Al(CH3)2F* → Al(CH3)F* + CH3* on Al/Co-terminated CoAl(110) was studied in rev-vdW-DF2, where its length of the breaking Al-C bond in the transition state equals 2.49 Å, its imaginary frequency of the transition state (magnitude, rigid slab) equals 174 cm^-1, its net Bader charge of the adsorbate at the transition state equals -0.26 e and its zero-point energy contribution to the forward activation barrier equals -0.02 eV.

the reaction Al(CH3)(Cp)* → Al(CH3)* + (Cp)* on Al/Cu-terminated η2-CuAl(001) (axes b < c < a) was studied in rev-vdW-DF2 (remark: the saddle has no imaginary mode on a rigid slab), where its length of the breaking Al-C bond in the transition state equals 3.17 Å and its zero-point energy contribution to the forward activation barrier equals -0.01 eV.